BEEF-vdW + harmonic transition-state theory on rescaled rev-vdW-DF2 geometries and vibrations run on C out-diffusion at Si-terminated ZrSi₂(021), c < a < b axes, C loading 1.6 atoms/nm², from the preferred subsurface site (depth 0–2.58 Å) out to the preferred surface site (remark: not checked against measurements; a host atom moved far off its site) finished: log10 of the rate constant in s⁻¹ (200 °C) = 2.1, log10 of the rate constant in s⁻¹ (300 °C) = 4.0, log10 of the rate constant in s⁻¹ (400 °C) = 5.3
RPBE//r2SCAN+rVV10 run on initially bare NbN (100) (2.6 nm⁻² N → O), 0.78 nm² supercell (remark: a rebuilt layer, which a real surface needn't reach) finished: work function = 3.67 eV, change in work function from the unmodified surface = 0.67 eV
r2SCAN ΔSCF on r2SCAN+rVV10 geometries run on clean, distorted cubic TaN(100) surface, surface Ta atom (bonded to 5 N, and to I of the adsorbate; 0.6 Å below the adsorbate-free surface's top heavy atom; one of 2 alike) beside reacted HI (split into I (on Ta) and H (on Ta)), adsorption density 0.65 nm⁻² (remark: its lab check passed, but had no case like this; the thin slab distorts; the surface is metastable, as it has a lower form; the slab is probably too thin, so it may be 0.4 eV off; its calibration, in a metal, may not carry over; other products may be lower) finished: core-level Ta 4f7/2 binding energy (from the Fermi level, calibrated to one measured line) = 23.81 eV
HSE06 on r2SCAN geometries run on silicon (Fd3̄m), Hf substituting for Si at an undissociated screw dislocation, Burgers vector 1/2⟨110⟩, line along ⟨110⟩, core structure: glide set, reconstructed with a double period, one defect per 15.4 Å of line (remark: not checked against measurements) finished: most stable charge state (at the core, Fermi level at mid-gap) = 0.00 e, most stable charge state (in the bulk, Fermi level at mid-gap) = 0.00 e
DFT (PBEsol) run on c-boron nitride, antimony interstitial, most stable configuration on the diffusion path (remark: depends on the cell's size; a rival form or path lies close; not checked against measurements) finished: lowest principal value of the elastic dipole (positive if it expands the crystal) (charge +3, Fermi level at the valence band top) = 53.1 eV, middle principal value of the elastic dipole (positive if it expands the crystal) (charge +3, Fermi level at the valence band top) = 61.8 eV, highest principal value of the elastic dipole (positive if it expands the crystal) (charge +3, Fermi level at the valence band top) = 61.8 eV
HSE06-D3//r2SCAN+rVV10 run on Ta(NMe2)5 adsorbed on α-cristobalite SiO2(101) with 4.9 F per nm², molecularly adsorbed at 0.61 per nm² (remark: not checked against measurements) finished: adsorption energy (negative if bound) = -0.72 eV
LC-ωPBE-D3(BJ)/SMD//B3LYP-D4 run on Si–N bond scission in SiF₃-NHSi(CH₃)₃, a molecular model of SiCN, via acidic hydrolysis with H₃O⁺ in water, associative alternative to the lowest reaction path identified, at 1 M etchant with 3 more explicit waters (remark: this method missed its lab check; probably too high, as the hydronium must stay beside the bond; ωB97M-V's Si-N barriers are far below those from measured etch rates) finished: Gibbs energy barrier at 25 °C (largest rise from the reactants or any minimum reached first) = 60.3 kJ/mol
rev-vdW-DF2 run on CHCCHC adsorbed on Rh(100) finished: shortest bond from adsorbate C to surface Rh = 2.03 Å, longest C-C bond length within the adsorbate = 1.45 Å, C-H bond length within the adsorbate = 1.10 Å
B2GP-PLYP-D3(BJ)//ωB97X-D3(BJ) run on gas-phase dissociation TePhCl → TeCl + Ph (remark: not checked against measurements) finished: bond dissociation energy at 0 K = 2.78 eV
TASK on r2SCAN geometries run on c-Si (Fd-3m) containing 1.5×10²¹ Cd atoms per cm³ on lattice sites (3.12 at.%), neutral dopants in a periodic supercell, undoped r2SCAN lattice parameters, without SOC (remark: not checked against measurements; its carriers are neither clearly free nor bound; the valence band edge is ill-defined) finished: shift on doping of the lowest level into which the valence band edge splits = -0.734 eV, spectral weight of the lowest level into which the valence band edge splits = 30 %, shift on doping of the second-lowest level into which the valence band edge splits = 0.622 eV, spectral weight of the second-lowest level into which the valence band edge splits = 65 %
r2SCAN+rVV10 run on α-Al₂O₃ (0001) (hydroxylated, bridging OH: 15.3 nm⁻²), W atom (in Cl3HOW; bonded to O and 3 Cl, and to 3 O of the surface) of the adsorbed product of the step O-WCl4* + H2O → O-WCl3(OH)* + HCl (earlier: WCl5 binds at O-H and loses Cl as HCl), adsorption density 0.73 nm⁻² (remark: the product may have lower forms) finished: bond length W-O = 1.91 Å, shortest bond length W-Cl = 2.39 Å, longest bond length W-Cl = 2.45 Å, shortest bond length W-O (to the surface) = 1.89 Å, longest bond length W-O (to the surface) = 2.26 Å, height above the adsorbate-free surface's top heavy atom = 1.6 Å
DFT (r2SCAN) run on interstitial H atom near the interface of SiO₂ with GaN(11̄00), depth 5.3 Å in GaN from interface 1, N-bonded (1) at charge +1, Ga-bonded (3) at charge -1 (remark: one site in one model; shallow levels aren't counted; its depth differs with its charge) finished: stable charge with the Fermi level at the VBM of GaN = 1 e, stable charge with the Fermi level at the CBM of GaN = -1 e